Computed values

triclinic SrCdAs$_{2}$O$_{7}$ [P$\bar{1}$, no. 2] / r2SCAN / density: 5.09 g/cm³ / energy above competing phases: -17 meV/atom / cohesive energy: 4.46 eV/atom
orthorhombic Ir$_{2}$GaB [Amm2, no. 38] / r2SCAN / density: 15.55 g/cm³ / cohesive energy: 6.09 eV/atom / states at Fermi level: 0.33 per eV per atom
1T-germanium ditelluride / r2SCAN+D4 / density: 6.35 g/cm³ / energy above competing phases: 135 meV/atom / states at Fermi level: 0.61 per eV per atom
CsLiWO4 [C2221] / r2SCAN / density: 4.39 g/cm³ / energy above competing phases: -22 meV/atom / cohesive energy: 5.51 eV/atom
orthorhombic dicesium trisulfide [Cmc2$_{1}$, no. 36] / r2SCAN+rVV10 / density: 3.60 g/cm³ / energy above competing phases: -38 meV/atom / cohesive energy: 3.18 eV/atom; vs experiment: density 3.47 g/cm³
tetragonal ZrPd$_{2}$Au [I4/mmm, no. 139] / PBE / density: 12.19 g/cm³ / energy above competing phases: -4 meV/atom / cohesive energy: 4.90 eV/atom / states at Fermi level: 0.36 per eV per atom
Be2PO3(BO3) [P21] / r2SCAN / density: 2.24 g/cm³ / energy above competing phases: 0 meV/atom / cohesive energy: 6.12 eV/atom
TiCr3B4 [Cm] / r2SCAN / density: 5.86 g/cm³ / cohesive energy: 5.55 eV/atom / states at Fermi level: 0.41 per eV per atom
tetragonal CaNd$_{2}$SnC [P4/mmm, no. 123] / r2SCAN / density: 5.87 g/cm³ / energy above competing phases: 19 meV/atom / states at Fermi level: 0.13 per eV per atom
tetragonal bismuth oxychloride / optB86b-vdW / density: 7.68 g/cm³ / energy above competing phases: -123 meV/atom; vs experiment: density 7.72 g/cm³ (bismoclite)
tetragonal MgTiIr$_{2}$Sb$_{2}$ [I$\bar{4}$2d, no. 122] / r2SCAN / density: 9.82 g/cm³ / energy above competing phases: 37 meV/atom / cohesive energy: 4.97 eV/atom / states at Fermi level: 0.48 per eV per atom
double perovskite Ba$_{2}$MnMoO$_{6}$ / r2SCAN+U / density: 6.28 g/cm³ / energy above competing phases: -41 meV/atom
ZrSi2-type LuGe$_{2}$ / r2SCAN / density: 8.88 g/cm³ / energy above competing phases: 8 meV/atom / cohesive energy: 4.62 eV/atom / states at Fermi level: 0.38 per eV per atom
tetragonal SrHgSnS$_{4}$ [I$\bar{4}$, no. 82] / r2SCAN / density: 4.79 g/cm³ / energy above competing phases: 37 meV/atom / cohesive energy: 3.44 eV/atom; vs experiment: SrHgSnS4 (orthorhombic): density 4.966 g/cm³ (calculated from X-ray cell)
Sm2Bi4O9 [P2] / HSE06 / density: 8.09 g/cm³
trirutile lithium hexafluorotitanate / r2SCAN / density: 3.08 g/cm³ / energy above competing phases: -52 meV/atom / cohesive energy: 4.96 eV/atom
LiCuCl2 [R-3m] / r2SCAN / density: 3.53 g/cm³ / energy above competing phases: 112 meV/atom / cohesive energy: 3.24 eV/atom
rock salt zirconium monoarsenide / PBE / density: 6.75 g/cm³ / energy above competing phases: 68 meV/atom / cohesive energy: 5.68 eV/atom / states at Fermi level: 0.53 per eV per atom
cubic perovskite rubidium tantalate / r2SCAN / density: 7.96 g/cm³ / energy above competing phases: 24 meV/atom / cohesive energy: 6.28 eV/atom
tetragonal TcAuAl$_{2}$ [P4/mmm, no. 123] / r2SCAN / density: 9.97 g/cm³ / energy above competing phases: -28 meV/atom / states at Fermi level: 0.21 per eV per atom
orthorhombic Ba$_{4}$O$_{3}$I$_{2}$ [C222, no. 21] / r2SCAN+rVV10 / density: 5.15 g/cm³ / energy above competing phases: 50 meV/atom / cohesive energy: 4.87 eV/atom
trigonal ZrCu$_{3}$As$_{2}$ [P$\bar{3}$m1, no. 164] / r2SCAN / density: 7.88 g/cm³ / cohesive energy: 4.15 eV/atom / states at Fermi level: 0.424 per eV per atom
ScAg2Al [Fm-3m] / PBE / density: 6.62 g/cm³ / energy above competing phases: -18 meV/atom / cohesive energy: 3.49 eV/atom / states at Fermi level: 0.41 per eV per atom
LaCuS2 [P21/c] / r2SCAN / density: 5.33 g/cm³ / cohesive energy: 5.13 eV/atom; vs experiment: density 5.29 g/cm³ (monoclinic, single crystal, directly measured density)